First-principles data

r2SCAN ΔSCF run on amorphous InGaZnO4 of low density (4.75 g/cm³), In atom (with a share of the trapped electrons; neighbours O at 2.20, 2.22 and 2.22 Å; nearest metal In at 3.24 Å; 2.84 Å from the defect) at interstitial H (charge -1; as a hydroxyl; nearest metals Zn at 2.6 Å, In at 2.8 Å, In at 2.8 Å, Zn at 2.9 Å and Zn at 3.1 Å) (remark: not checked against measurements; a learned potential made the glass; it may ionize in a larger cell; metals trap two of the electrons, and in HSE06 such forms are almost never as stable as charge +1; without the cell's charged background, about 0.2 eV higher per unit of positive charge) finished: core-level In 3d binding-energy shift (relative to its element's mean in the defect-free film) = -1.55 eV